DFT results

1. Si0.5Ge0.5(100)-p(2×2) (clean, asymmetric-dimer model), O atom (bonded to C, and to Si of the surface) of intact adsorbed acetic acid, adsorbed at an areal density of 0.82/nm²: r2SCAN ΔSCF on r2SCAN+rVV10 geometries (remark: not checked against measurements; one random arrangement of the alloy) O 1s BE shift, initial-state part (reference: O bonded to C in gas-phase AcOH) 3.17 eV